Calculated properties

Q: What does DFT (PBEsol) give for wurtzite AlN with Mg on 16.7% of the cation sites and Hf on 16.7% of the cation sites ((0001) film at +2% biaxial strain, one quasi-random Al32Mg8Hf8N48 cell, uniform polarization reversal through the layered hexagonal structure) (remark: the same calculation in r2SCAN+rVV10 missed its lab check; real films switch at far lower fields)?
A: The intrinsic coercive field from the maximum slope of the switching path, forward is 12.8 MV/cm and the intrinsic switching field from the maximum slope of the energy path, backward is 12.3 MV/cm.

Q: What does r²SCAN+rVV10 give for the band of the C-C stretch of CH3 bonded to C (mixed with the C-C stretch of C bonded to three C and Ru; the lower in wavenumber of 2 such; one mode per cell) at the reacting site after the step Ru(dmbd)(CO)3 → Ru(dmbd)(CO)2* + CO* (dmbd = 2,3-dimethylbutadiene) on clean Al(111) surface (cell area 1.1 nm²) (remark: the product may have lower forms)?
A: The average length of the stretching bonds is 1.497 Å, the Cartesian force constant of the bonded pair projected onto the bond axis is 20.5 eV/Å² and the portion of the band attributable to the stated motion is 46 %.

Task: estimate the r2SCAN meta-GGA result for As on Si's site next to interstitial C in 4H-SiC (P63mc) (in its lowest form at each charge) (remark: the spin is unsure; the pair may not be bound; not checked against measurements).
Answer: relaxation volume ΔV_rel of the +1 charge state, Fermi energy at the valence band edge 15.5 Å³, defect relaxation volume in charge state +1 at EF = E_CBM 15.9 Å³, change in formation energy per unit tensile biaxial strain in the (001) plane for charge state +1 with the Fermi level at the valence band maximum -456 meV/%, rate of change of the formation energy with uniaxial-stress tensile strain along [100], q = +1, Fermi energy at the valence band edge, lowest value over orientations -234 meV/% and max. dE_f/dε over orientations (uniaxial stress ∥ [100], tensile ε > 0, q = +1, EF = E_VBM) -79 meV/%

Q: What does TASK on r²SCAN+rVV10 geometries give for a shorted capacitor of polar (Pca21) ZrO2 (111) between Ru(0001) electrodes (6 cation planes thick, hcp Ru strained to fit the film, abrupt single-domain model, polarization counted from cubic fluorite, with 1/2 H added for each outermost cation at its top interface, polarized away from the top interface) (remark: not checked against measurements)?
A: The change in electron barrier height at the top interface relative to the stoichiometric interface is 0.14 eV.

Task: estimate the r²SCAN+rVV10 result for the reaction NH3 → NH2* + H* (dissociative adsorption) on bare β-Ga2O3(010) (1.37 nm² cell).
Answer: d(H–O) at the TS (bond formed) 0.99 Å, d(N–Ga) at the TS (bond formed) 1.87 Å, R(H-N) in the transition-state geometry, bond broken 2.02 Å and lower bound on the imaginary mode frequency at the first-order saddle point 217 1/cm

Q: What does HSE06 ΔSCF on r²SCAN+rVV10 geometries give for a C atom (in C4H10O2Sb; bonded to 3 H and C; one of 2 alike) of the adsorbed product of the step O-H* + Sb(OEt)3 → O-Sb(OEt)2* + EtOH on surface-hydroxylated (0001) α-Al2O3 (areal density of bridging OH = 15.3 nm⁻²) (coverage = 0.73/nm2) (remark: not checked against measurements; the product may have lower forms; less sure, as electrons probably drifted into a level that the hole pulls down)?
A: The core-level C 1s binding-energy shift (relative to C bonded to 3 H and C in gaseous Sb(OEt)3) is -1.16 eV.

Q: What does LDA on r²SCAN+rVV10 geometries give for a tetragonal BaTiO3(001) thin film (space group P4mm) with platinum (001) top and bottom electrodes shorted together (17-cation-plane film, BaO-ended, fcc Pt epitaxially strained to the film, abrupt interfaces, one polar domain, outermost cation layer at the top interface 100 % Sr, positive bound charge at the top interface) (remark: not checked against measurements)?
A: The Ez in the film (+z along the out-of-plane polarization) is -0.5 MV/cm.

Q: What does r²SCAN molecular dynamics give for the recoil ejection of H from the surface of initially clean asymmetric-dimer Si(100)-p(2×2) with HCl added to a coverage of 6.8 × 10¹⁴ cm⁻² (T = 0 K, cell area A = 1.18 nm², E_recoil = 3.861 eV, outward and ⊥ surface, H bound to 1 surface Si, height −1.87 Å relative to the topmost atom, single trajectory)?
A: The sphere-integrated magnetic moment on the H after 50.95 fs is 0.38 μB.

Q: What does HSE06 hybrid DFT give for the Fe interstitial (Fe_i) in AlGa3P4 (No. 215) (atomically ordered alloy)?
A: The closest iron–phosphorus distance, charge state +2 is 2.39 Å, the closest iron–phosphorus distance, charge state +1 is 2.38 Å and the closest iron–gallium distance, charge state 0 is 2.44 Å.

Task: estimate the HSE06 hybrid DFT result for a substitutional Pt impurity at the La site (Pt_La) in rhombohedral AlLaO3.
Answer: closest platinum–oxygen distance, charge state +3 1.96 Å, platinum displacement from the lattice site in the +3 charge state 0.90 Å, closest platinum–oxygen distance, charge state +1 1.89 Å, platinum displacement from the lattice site in the +1 charge state 0.96 Å, closest platinum–oxygen distance, charge state 0 2.04 Å and platinum displacement from the lattice site in the 0 charge state 0.91 Å

Q: What does HSE06 ΔSCF on r²SCAN+rVV10 geometries give for a Cl atom (bonded to Si; one of 2 alike) of intact adsorbed SiCl2 on amorphous HfO2 with 6.7 OH per nm² (coverage 0.84 per nm²) (remark: its lab check passed, but had no case like this; one small patch, and a learned potential made the glass; a bond of the surface opens)?
A: The Cl 2p3/2 BE (vs. E_vac of the adsorbate-free surface, one-point calibration to experiment) is 202.90 eV.

Q: What does DD-RSH-CAM give for an Ag substitutional on Ce in ceria (cerium dioxide) (remark: less sure for a partly filled d or f shell; r2SCAN misplaces the host's 4f levels)?
A: The transition level ε(2+/-) measured from the VBM is 1.94 eV, the transition level ε(2+/-) measured down from the CBM is 3.19 eV, the transition level ε(-/3-) measured from the VBM is 2.13 eV and the transition level ε(-/3-) measured down from the CBM is 3.00 eV.

Task: estimate the DD-PBE0 on HSE06 geometries result for a substitutional Nb impurity at the Mg site (Nb_Mg) in MgO (charge +2, spin 1/2, about D4h symmetry, nucleus: O with 1 Nb at 2.09 Å and 5 Mg at 2.15 to 2.17 Å, 2.09 Å from the atom with the most spin, mean of 4 alike).
Answer: isotropic ¹⁷O HFCC -2.08 MHz, ¹⁷O anisotropic hfi parameter (A∥ − a)/2 -7.71 MHz, ¹⁷O quadrupole coupling constant 1.29 MHz and atomic spin population (Voronoi partitioning) 0.055 electrons

Q: What does rev-vdW-DF2 give for the reaction Ir(MeCp)(cod)* → Ir(cyclo[CCH2CH2CHCHCH2CH2CH])(MeCp)* + H* on Ir(211) precovered with 7.7 CO per nm² (1.82 nm² cell, cod: 1,5-cyclooctadiene) (remark: this method missed its lab check on clean surfaces' barriers; it binds differently on the clean surface)?
A: The transition-state destabilisation relative to the clean surface, both energies referenced to the gas (positive = less stable) is 3.76 eV.

Task: estimate the DLPNO-CCSD(T)/CBS//B3LYP-D4 plus ωB97M-V/SMD solvation result for the aqueous cleavage of the Si-H bond of Si(SiH3)3-H (a cluster model of silicon) by OH⁻ (2 further explicit waters, etchant at 1 mol/L, associative path) (remark: this method missed its lab check).
Answer: ΔG of the reactant complex vs. separated reactants (25 °C) 32.7 kJ mol⁻¹, G(TS1) − G(separated reactants) for Si–O formation at 25 °C 45.8 kJ mol⁻¹, free-energy difference at 25 °C (first intermediate, an adduct, minus separated reactants) 26.3 kJ mol⁻¹, relative free energy of TS2 at 25 °C (Si-H cleavage, separated reactants taken as zero) 75.6 kJ mol⁻¹, Gibbs free energy of the second intermediate (bond cleaved, new group on the central atom) relative to the separated reactants at 25 °C 59.3 kJ mol⁻¹ and relative Gibbs energy of the post-reaction complex (25 °C, separated reactants as zero) -52.7 kJ mol⁻¹

Q: What does HISS give for a Si vacancy with added 2 H near the interface of SiO2 on the polar faces of 4H-SiC (0.7 Å into the 4H-SiC from interface 1, the Si face, (0001), of 4H-SiC against SiO2) (remark: one site in one model; the defect moves or rebonds away from this site; includes a wider rearrangement of the stack; a broken-symmetry spin state; not checked against measurements)?
A: The E_bind(2 H) referenced to free atoms, positive for binding, q = 0 for both initial and final states is 7.70 eV.

Q: What does r²SCAN molecular dynamics give for one impact of a neutral 25 eV Xe atom on Mo(110), with half a layer of O in threefold hollows (2×1) (incident along the normal, aimed at a point 0.1 Å from the highest Mo atom, on a line that passes 1.77 Å from O 1.1 Å above the top and 1.78 Å from O 1.1 Å above the top, slab at 0 K, depths below the host's highest atom, negative above it) (remark: one trajectory, not a mean)?
A: The potential energy change at 73.3 fs is 10.75 eV, the potential energy change at 115.2 fs is 15.52 eV, the potential energy change at 199.2 fs is 14.43 eV, the potential energy change at 282.2 fs is 8.20 eV, the potential energy change at 360.2 fs is 9.85 eV and the potential energy change at 444.2 fs is 10.13 eV.

Q: What does r²SCAN+rVV10 give for a cluster of 4 W atoms on the bare IrO2(110) surface (energetically best arrangement flat on the substrate) (remark: the thin slab distorts)?
A: The shortest W-W internuclear distance in the cluster is 2.33 Å, the distance to the nearest surface O atom is 1.93 Å, the Σq_Bader over the cluster atoms is 3.76 e, the Σm_Hirshfeld over the cluster atoms (spin only) is 1.8 μB and the binding energy of the cluster to the surface, relative to the free cluster in the same frozen geometry (positive if bound) is 17.55 eV.

Task: estimate the r²SCAN + Landauer transport result for the [1-210] symmetric tilt grain boundary with boundary plane (10-15) in hcp Ti (remark: this method missed its lab check).
Answer: AR_↑ 4.81 fΩ m² and AR_↓ 4.36 fΩ m²

Task: estimate the HSE06 on r²SCAN+rVV10 geometries result for antipolar orthorhombic (Pbca) HfO2 with Y on 6.25% of the cation sites and compensating vacancies on 1.56% of the O sites (clamped to the polar phase's (111) plane at +1% biaxial strain, in its own lowest orientation, one quasi-random Hf30Y2O63 cell) (remark: not checked against measurements).
Answer: calculated electronic band gap (counting any defect levels) 5.55 eV

Task: estimate the transition-state theory with Eckart tunneling on r²SCAN-D4//ωB97X-D3(BJ) result for the gas-phase ligand exchange Sc(Me-amd)3 + BH3 → ScH(Me-amd)2 + BH2N(C(CH3)(NCH3))(CH3) (Me-amd: N,N'-dimethylacetamidinate) (remark: not checked against measurements; a lower saddle may exist; overstated, as the saddle lies below the reactants; the pair may be trapped as a complex).
Answer: log₁₀ of the second-order rate constant (cm³ molecule⁻¹ s⁻¹) in the infinite-pressure limit at 100 °C -15.8, log₁₀ of the second-order rate constant (cm³ molecule⁻¹ s⁻¹) in the infinite-pressure limit at 200 °C -15.3, log₁₀ of the second-order rate constant (cm³ molecule⁻¹ s⁻¹) in the infinite-pressure limit at 300 °C -15.0 and log₁₀ of the second-order rate constant (cm³ molecule⁻¹ s⁻¹) in the infinite-pressure limit at 400 °C -14.8

Task: estimate the r²SCAN+rVV10//rev-vdW-DF2 result for the reaction WOF4* + Si* → WOF3* + SiF* on Si-terminated tetragonal WSi2(112) precovered with 12.9 O per nm² (1.24 nm² cell) (remark: the same calculation in rev-vdW-DF2 missed its lab check on clean surfaces' barriers; the surface itself rearranges; it may split as it lands; the layer rearranges into a higher form than its reference, and a lower one may exist; the barrier may be too high, as the path starts above the reactants' lowest state; may include a further rebuilding of the surface).
Answer: ΔE‡ from the separately adsorbed reactants 2.76 eV

Q: What does harmonic transition-state theory on rev-vdW-DF2 give for the reaction H2* → 2 H* on Si-terminated CoSi2(111) precovered with 10.8 H per nm² (surface cell area 1.12 nm²) (remark: this method missed its lab check on clean surfaces' barriers)?
A: The log10(k1/s⁻¹), forward step, T = 200 °C is 0.5, the log10(k1/s⁻¹), forward step, T = 300 °C is 2.1, the log10(k1/s⁻¹), forward step, T = 400 °C is 3.2, the log10 of the reverse rate coefficient in s⁻¹ per surface site at 300 °C, for unit coverages of the reacting species is 1.0 and the log10 of the reactive sticking coefficient at 300 °C, neglecting site blocking by the layer is -9.7.

Q: What does r2SCAN meta-GGA give for Al on La's site next to interstitial H in hexagonal La2O3 (P-3m1) (charge +1, C1 but nearly Cs symmetry, atom: the defect's Al, with 4 O as neighbours)?
A: The single-atom spring constant k_max along the stiffest direction with all other atoms clamped is 27.2 eV/Å², the intermediate principal value of the onsite force-constant tensor Φii (all other atoms clamped) is 24.6 eV/Å² and the self-force constant along the softest principal axis with the rest of the lattice frozen is 21.7 eV/Å².